DFT results

short-circuited Mo(110)/Hf<sub>0.5</sub>Zr<sub>0.5</sub>O<sub>2</sub>(001)/Mo(110) capacitor with a polar Pca2_1 film, 8 cation planes thick, ordered alloy, bcc Mo strained to fit the film, abrupt single-domain model, polarization counted from cubic fluorite, with La in place of all the outermost cations and 1/2 O removed for each outermost cation at its top interface by LDA on r2SCAN+rVV10 geometries (remark: not checked against measurements; such voltages were far off in lab checks, mostly with the wrong sign) => built-in bias from the top-minus-bottom electron barrier difference at zero electric displacement 0.37 V
Al(111)/w-Al<sub>0.67</sub>Sc<sub>0.33</sub>N(0001)/Al(111) capacitor in short circuit, 8 cation planes thick, ordered alloy with zigzag chains of the rarer cation, fcc Al strained to fit the film, abrupt single-domain model, with 2/3 N added for each outermost cation at its top interface by TASK on r2SCAN+rVV10 geometries (remark: not checked against measurements; an electrode reconstructed; such voltages were far off in lab checks, mostly with the wrong sign) => built-in bias from the top-minus-bottom electron barrier difference at zero electric displacement -0.03 V
short-circuited W(110)/Hf<sub>0.5</sub>Zr<sub>0.5</sub>O<sub>2</sub>(001)/W(110) capacitor with a polar Pca2_1 film, 8 cation planes thick, ordered alloy, bcc W strained to fit the film, abrupt single-domain model, polarization counted from cubic fluorite, with 1/2 O added for each outermost cation at its top interface by TASK on r2SCAN+rVV10 geometries (remark: not checked against measurements; such voltages were far off in lab checks, mostly with the wrong sign) => built-in bias from the top-minus-bottom electron barrier difference at zero electric displacement -0.15 V
short-circuited Ru(0001)/Hf<sub>0.5</sub>Zr<sub>0.5</sub>O<sub>2</sub>(111)/Ru(0001) capacitor with a polar Pca2_1 film, 6 cation planes thick, ordered alloy, hcp Ru strained to fit the film, abrupt single-domain model, polarization counted from cubic fluorite, with 1 O removed for each outermost cation at its top interface by RPBE on r2SCAN+rVV10 geometries (remark: not checked against measurements; such voltages were far off in lab checks, mostly with the wrong sign) => built-in bias from the top-minus-bottom electron barrier difference at zero electric displacement -0.30 V
a shorted capacitor of polar (Pca21) Hf0.5Zr0.5O2 (001) between Ti-ended TiN(111) electrodes, 8 cation planes thick, ordered alloy, rock-salt TiN strained to fit the film, abrupt single-domain model, polarization counted from cubic fluorite, with 1/2 N added for each outermost cation at its top interface by r2SCAN+rVV10 (remark: not checked against measurements; a band edge is near the Fermi level in r2SCAN+rVV10, so carriers may spill into the film; such voltages were far off in lab checks, mostly with the wrong sign) => built-in bias from the top-minus-bottom electron barrier difference at zero electric displacement 0.07 V